Computed values

LiZnF3 (space group Pnma) by GGA-PBEsol → bulk modulus 81 GPa
ScAlN2 (space group R-3m) by GGA-PBE → bulk modulus 219 GPa